## BAl6P6As in R3m
PBEsol results
average volume per atom: 19.5 Å³/atom